Simulation summary

With r2SCAN, we obtain for the (0001) surface of Bi3Cu2Sb3O14 [R-3m] a surface energy σ of 0.97 J m-2. With r2SCAN, we obtain for a (131) slab of Zr3FeN [No. 63] a surface energy σ of 1.96 J m-2. With HSE06, we obtain for tetragonal perovskite TiSnO3 an enthalpy of formation of -2.33 eV atom⁻¹. Calculations on BaSm2O4 [No. 62] with an optimally tuned hybrid (remark: 4f levels left out) yield a calculated VBM–CBM gap of 5.31 eV.